r2SCAN+D3(BJ)-ATM predicts that Ag4Cl3Br [I-42m] has an average electron effective mass of 0.30 mₑ.
DFT-LDA gives TiCo2In [Fm-3m] (on the lattice of HfCo2In) a D(E) averaged from about 0.2 eV below to about 0.2 eV above E_F of 0.615 states/eV per atom, a ⟨v_F⟩ of 2.803 10⁵ m/s, a spin polarization around the Fermi energy of 47.27 % and a highest spin magnetic moment among all atomic sites of 0.605 μ_B.
HSE06 hybrid DFT gives YCuTl5 [P4/mmm] (using the YCuIn5 cell parameters) (remark: without LO-TO splitting) a highest phonon wavenumber at q = 0 (without LO–TO splitting) of 156 cm-1.
r2SCAN+D3(BJ) gives bcc SF6 [Im-3m] (at 8 GPa) (remark: without LO-TO splitting) a highest phonon wavenumber at q = 0 (without LO–TO splitting) of 907 cm-1.
optB88-vdW gives D022 NbAl3 (remark: without LO-TO splitting) a highest phonon wavenumber at q = 0 (without LO–TO splitting) of 332 cm-1.
SevenNet-l3i5 (machine-learned potential) gives IrTaO4 [I41md] a B_0 of 249 GPa.
DFT (PBEsol) gives NbVMn2 [Fm-3m] a mean atomic volume of 12.7 A^3/atom.
r2SCAN meta-GGA predicts that TiFe2Cr [P4/mmm] (remark: doubtful) has a computed energy band gap of 0.00 eV.